Computed values

Compound & Symmetry & System & Method & E$_{vac}$ − E$_{VBM}$ [eV] \\
\hline
Pb4SnSeTe4 & R-3m & (11-20) surface, 4.5 Å film & r2SCAN & 4.83 \\